Simulation summary

- zinc and hafnium co-doped zinc blende GaN, 8.33 at.% Zn and 8.33 at.% Hf on the cation sublattice, stress-free, one quasi-random Ga40Zn4Hf4N48 cell: DFT-LDA (remark: the same calculation in HSE06 missed its lab check) computed band gap Eg (counting any defect levels) 1.5 eV
- polar orthorhombic (Pca21) ZrO2 with Lu on 6.25% of the cation sites and Ta on 6.25% of the cation sites, stress-free, one quasi-random Zr28Lu2Ta2O64 cell: HSE06 hybrid DFT (remark: not checked against measurements) computed band gap Eg (counting any defect levels) 5.3 eV
- m-ZrO2 (space group P21/c) with substitutional Al at 3.12% and Gd at 3.12% of cation sites plus charge-compensating vacancies at 1.56% of O sites, stress-free, one quasi-random Zr30AlGdO63 cell: DFT-LDA (remark: not checked against measurements; 4f levels left out) computed band gap Eg (counting any defect levels) 3.7 eV
- tetragonal (P42/nmc) Hf0.5Zr0.5O2:Mg with Mg at a cation-site fraction of 6.25% and compensating V_O at an O-site fraction of 3.12%, stress-free, one quasi-random Hf15Zr15Mg2O62 cell: HSE06 on r²SCAN+rVV10 geometries (remark: not checked against measurements) computed band gap Eg (counting any defect levels) 5.8 eV